Calculated properties

Calculations on the gas-phase dissociation PhEt → Ph + C2H5 (parent molecule: ethylbenzene) with CCSD(T)//ωB97X-D3(BJ) (remark: not checked against measurements) yield a bond dissociation energy at 0 K of 4.35 eV.

Calculations on NaCl-type GaN with 12.5% Zn and 12.5% Ti substitution on the cation sublattice (0 GPa, Ga36Zn6Ti6N48 quasirandom supercell, single configuration) with r2SCAN+rVV10 (remark: this method missed its lab check) yield an energy relative to the wurtzite phase of 633.8 meV per formula unit.

Calculations on BCl3 adsorbed on low-cristobalite SiO2(101) with a surface F density of 4.9 nm⁻² (undissociated, 0.61 molecules/nm²) with RPBE-D3//r2SCAN+rVV10 (remark: not checked against measurements) yield an adsorption energy (negative if bound) of -0.29 eV.

With transition-state theory on rev-vdW-DF2//r2SCAN+rVV10, we obtain for the reaction aniline → NHPh* + H* (by N-H scission, opening one of the surface's Si-Si bonds) on Si(100)(2×1) saturated with one NH2/H pair per dimer (all NH2 on one side of the row) (A = 1.18 nm², P = 10 Pa) (remark: this method missed its lab check on sticking probabilities; the product can fall back, so it assumes a further step that takes 1 s; the saddle covers only part of the step) a log10 of the net rate per site in s⁻¹, ignoring competing reactions (150 °C) of -8.6, a log10 of the net rate per site in s⁻¹, ignoring competing reactions (250 °C) of -8.0, a log10 of the net rate per site in s⁻¹, ignoring competing reactions (350 °C) of -8.9 and a log10 of the net rate per site in s⁻¹, ignoring competing reactions (450 °C) of -9.5.